Calculated properties

At the hybrid DFT (HSE06) level, H_P in cubic ordered Ga0.75Al0.25P in P-43m, cubic (ordered alloy) shows a r_min(H–Ga), charge state q = -2 of 1.59 angstrom and a displacement of H from the lattice site in charge state -2 of 1.05 angstrom.